Computed values

DFT-LDA gives tetragonal SSeTe₄Zn₆ in P4̄m2, No. 115 a volume per atom of 25 Å3/atom.
DFT (PBE) gives orthorhombic B₂CoNi₃ in Fmm2, No. 42 a volume per atom of 9 Å3/atom.